Computed values

crystal, symmetry, functional, result
AgBr₆CdNa₂, P1, r²SCAN+rVV10, silver 4d occupation number per atom 9.6; Ag 4d-band center vs. VBM (occupied states) -3.23 eV; cadmium 4d occupation number per atom 10; Cd 4d-band center vs. VBM (occupied states) -7.52 eV; bromine 4p occupation number per atom 5.6; Br 4p-band center vs. VBM (occupied states) -1.68 eV
SmCuS2, P21/c, r²SCAN shifted to the HSE06 gap, "n (λ = 589 nm, E at 5° to a) 3.02; n (E ∥ b, λ = 589 nm) 3.21; refractive index (589 nm, nearly ⊥ ab plane) 3.24"
PaRb₃S₈Sc₃, R-3m, r²SCAN+rVV10, sulfur 3p occupation number per atom 4.8; S 3p-band center vs. VBM (occupied states) -3.72 eV
Ni₁₂SiTi₃, P4/mmm, r2SCAN meta-GGA, mean atoms-in-molecules (AIM) basin volume for Ti 8.8 Å^3; mean atoms-in-molecules (AIM) basin volume for Ni 11.7 Å^3; mean atoms-in-molecules (AIM) basin volume for Si 11.1 Å^3
Zr6AgAu, I4/mmm, r2SCAN meta-GGA, density of states at the Fermi energy including spin-orbit interaction 0.64 per eV per atom
AlNi₅Sc₆, Cmmm, r2SCAN meta-GGA, mean interband ε″ (800–2500 nm) 21
BaCaP₂Zn, Cmc2₁, r²SCAN+rVV10, bulk modulus divided by modulus of rigidity 1.57; longitudinal speed of sound 4.93 km s⁻¹; shear-wave speed cs 2.89 km s⁻¹; Debye sound velocity vD 3.21 km s⁻¹; TD 329 K; minimum lattice thermal conductivity 0.71 W m⁻¹ K⁻¹
Mg₂Zr, C2/m, r2SCAN meta-GGA, ΔHf 0.01 eV per atom
Nb2PSe10, P21212, r²SCAN+rVV10, niobium 4d occupation number per atom 4.1; Nb 4d-band center vs. VBM (occupied states) -2.76 eV; phosphorus 3p occupation number per atom 3.0; selenium 4p occupation number per atom 4.2; Se 4p-band center vs. VBM (occupied states) -3.45 eV
Ta2Nb3Ru2, C2/m, r2SCAN meta-GGA, interband imaginary permittivity ε″ at 0.5 eV 104; interband imaginary permittivity ε″ at 0.75 eV 69; interband imaginary permittivity ε″ at 1 eV 54; interband imaginary permittivity ε″ at 1.25 eV 44; interband imaginary permittivity ε″ at 1.5 eV 40; interband imaginary permittivity ε″ at 2 eV 31
AuGa₂Ti₂, P4/mbm, r2SCAN meta-GGA, DOS(EF) 0.40 per eV per atom
Al₃CaCu₂, Cmcm, r2SCAN meta-GGA, mean atoms-in-molecules (AIM) basin volume for Ca 15.2 Å^3; mean atoms-in-molecules (AIM) basin volume for Cu 21.7 Å^3; mean atoms-in-molecules (AIM) basin volume for Al 15.4 Å^3